According to r2SCAN+rVV10, Lu2KPS2 (space group R-3m) has a density of 5.73 g/cm³, an energy above competing phases of 39 meV/atom and a cohesive energy of 5.30 eV/atom. At the r²SCAN level, NiMn2Sr2As2O2 (space group I4/mmm) shows a density of 5.62 g/cm³, an energy above competing phases of 155 meV/atom, a cohesive energy of 4.36 eV/atom and a states at Fermi level of 0.19 per eV per atom.